Au2GaAl in R3m
functional: r2SCAN meta-GGA
volume: 18.1 Å^3/atom

hexagonal Ba5In3Ga2Sn in P-6m2, No. 187
functional: r2SCAN meta-GGA
volume: 34.3 Å^3/atom